First-principles data

| crystal | symmetry | case | expt. | method | result |
|---|---|---|---|---|---|
| Cd3SSeTe | #156 | -1.5% biaxial strain parallel to (0001) | - | PET-OMat-S (machine-learned potential) | lowest optical phonon at the zone centre (negative if imaginary) 27.70 cm⁻¹ |
| GaK2BO4 | #216 | - | - | PET-OMAD-S (machine-learned potential) | lowest optical phonon at the zone centre (negative if imaginary) -206.2 cm⁻¹ |
| wurtzite gallium(III) phosphide | #186 | +4.5% biaxial strain parallel to (11-20) | - | GFN1-xTB (tight binding) | lowest optical phonon at the zone centre (negative if imaginary) 75.12 cm⁻¹ |
| Sb2Ga3N5 | R3m | - | - | PET-OMat-S (machine-learned potential) | lowest optical phonon at the zone centre (negative if imaginary) 13.40 cm⁻¹ |
| CdKSb | #129 | +3% biaxial strain parallel to (001) | - | WC | lowest optical phonon at the zone centre (negative if imaginary) 38.93 cm⁻¹ |
| SnAl2ZnO6 | #164 | +2% biaxial strain parallel to (0001) | - | PBE+D3(BJ) | lowest optical phonon at the zone centre (negative if imaginary) 56.56 cm⁻¹ |
| KBC7 | #38 | - | - | PET-OMAD-S (machine-learned potential) | lowest optical phonon at the zone centre (negative if imaginary) 62.56 cm⁻¹ |
| LaSc2 | #227 | - | - | AM05 | lowest optical phonon at the zone centre (negative if imaginary) -132.3 cm⁻¹ |
| ScYN2 | #123 | -4.5% uniaxial deformation along [100] | - | r²SCAN | lowest optical phonon at the zone centre (negative if imaginary) -198.6 cm⁻¹ |
| Ga3Ni9C | #123 | - | - | PET-OMat-S (machine-learned potential) | lowest optical phonon at the zone centre (negative if imaginary) 82.45 cm⁻¹ |
| rock salt indium(III) nitride | - | +2.4% biaxial strain parallel to (001) | - | RPBE | lowest optical phonon at the zone centre (negative if imaginary) 149.7 cm⁻¹ |
| fluorite-type LaH2 | Fm-3m | -0.75% uniaxial strain along [001] | - | PBEsol | lowest optical phonon at the zone centre (negative if imaginary) 840.0 cm⁻¹ |
| wurtzite aluminium phosphide | - | +2% biaxial strain parallel to (0001) | - | PBE | lowest optical phonon at the zone centre (negative if imaginary) 105.5 cm⁻¹ |
| cubic perovskite PbSnO3 | Pm-3m | - | - | RPBE | lowest optical phonon at the zone centre (negative if imaginary) -128.7 cm⁻¹ |
| Ag3Ni | #25 | - | - | PET-OMat-S (machine-learned potential) | lowest optical phonon at the zone centre (negative if imaginary) 63.63 cm⁻¹ |
| K2BrI | P4/mmm | - | - | PBE | lowest optical phonon at the zone centre (negative if imaginary) 26.57 cm⁻¹; mean electronic relative permittivity 3.026 |
| Ge5Si3 | #156 | -2.4% uniaxial deformation along [11-20] | - | LDA | lowest optical phonon at the zone centre (negative if imaginary) 55.83 cm⁻¹ |
| 3C-carborundum | - | +2% biaxial strain in (111), no Poisson relaxation | unstrained SiC (3C, F-43m): electronic permittivity = 6.5, refractive index = 2.64 (at 620 nm, 293 K); unstrained SiC (phase not stated): size of the birefringence = 0.043 (single crystal, at 589 nm) | PBEsol | lowest optical phonon at the zone centre (negative if imaginary) 743.5 cm⁻¹; mean electronic relative permittivity 7.193; long-wavelength refractive index (mean over directions) 2.682; birefringence (extraordinary less ordinary index) -0.032 |
| ScInO3 | #12 | - | - | SevenNet-0+D3(BJ) (machine-learned potential) | lowest optical phonon at the zone centre (negative if imaginary) 50.22 cm⁻¹ |
| MnFe2PtGe2 | P3m1 | - | - | MACE-MPA-0 (machine-learned potential) | lowest optical phonon at the zone centre (negative if imaginary) 44.36 cm⁻¹ |
| HfWCSi | R3m | - | - | PET-OMAD-S (machine-learned potential) | lowest optical phonon at the zone centre (negative if imaginary) 114.1 cm⁻¹ |
| NiCl2 (nickel dichloride) | #166 | lattice fixed to that of NiBr2 | - | rev-vdW-DF2 | lowest optical phonon at the zone centre (negative if imaginary) 151.9 cm⁻¹ |
| NbP (niobium monophosphide) | #109 | -1% biaxial strain parallel to (110) | - | PBEsol | lowest optical phonon at the zone centre (negative if imaginary) 190.5 cm⁻¹ |
| AlRuY2O6 | #225 | - | - | PET-OMat-S (machine-learned potential) | lowest optical phonon at the zone centre (negative if imaginary) -311.3 cm⁻¹ |